Simulation summary

With DFT (PBE), we obtain for Cu3Au-type La3In ((110)-plane biaxial strain: +1%) a density of states within about 0.2 eV of the Fermi level of 1.479 states/eV per atom, an energy relative to the unstrained cell of 1.469 meV/atom and a mean in-plane stress, positive in tension of 0.678 GPa.

With SCAN, we obtain for TiWGe (space group P-62m) (under an applied pressure of 12 GPa) a density of states within about 0.2 eV of the Fermi level of 0.770 states/eV per atom.

Calculations on Zr2CN (space group P4/mmm) with DFT (PBE) yield a density of states within about 0.2 eV of the Fermi level of 0.256 states/eV per atom, a mean Fermi velocity of 7.936 10⁵ m/s, a shear modulus (Hill average) of 173.2 GPa, a Young's modulus (Hill average) of 418.0 GPa, an elastic constant C11 of 463.8 GPa and an elastic constant C12 of 142.1 GPa.

Calculations on Si4C3Ge (space group Cm) (uniaxial [001] strain of +1%) with DFT (PBEsol) yield a density of states within about 0.2 eV of the Fermi level of 0.114 states/eV per atom, an energy relative to the unstrained cell of 0.986 meV/atom and a uniaxial stress, positive in tension of 2.501 GPa.

Calculations on copper aluminum dioxide (space group P4mm) with DFT (PBE) (remark: doubtful) yield a density of states within about 0.2 eV of the Fermi level of 0.284 states/eV per atom.

With DFT (r2SCAN), we obtain for triiron aluminide (space group Fm-3m) (under an applied pressure of 10 GPa) (remark: doubtful: the average over energy may be far from the value at the Fermi level itself, and can even change the other way) a density of states within about 0.2 eV of the Fermi level of 0.915 states/eV per atom and a spin polarisation near the Fermi level of -61.21 %.

Calculations on LaRh2InSn (space group I4mm) with DFT (PBE) yield a density of states within about 0.2 eV of the Fermi level of 0.589 states/eV per atom.

With DFT (PBEsol), we obtain for GeTaCSn (space group P3m1) a density of states within about 0.2 eV of the Fermi level of 0.501 states/eV per atom and a mean Fermi velocity of 4.466 10⁵ m/s.

Calculations on TaNbP2 (space group P3m1) with TPSS (remark: doubtful) yield a density of states within about 0.2 eV of the Fermi level of 0.421 states/eV per atom.

Calculations on Mg3Cu2O5 (space group I4/mmm) with PBEsol+U yield a density of states within about 0.2 eV of the Fermi level of 0.251 states/eV per atom.

With DFT (PBEsol), we obtain for Fe2CoPd (space group P4/mmm) ((001)-plane biaxial strain: -0.5%) a density of states within about 0.2 eV of the Fermi level of 0.750 states/eV per atom, a mean Fermi velocity of 3.338 10⁵ m/s, a spin polarisation near the Fermi level of -59.71 %, a largest spin moment on one atom of 2.789 μB, an energy relative to the unstrained cell of 0.562 meV/atom and a mean in-plane stress, positive in tension of -1.048 GPa.

Calculations on Ag3In4 (space group I4/mmm) with WC yield a density of states within about 0.2 eV of the Fermi level of 0.323 states/eV per atom.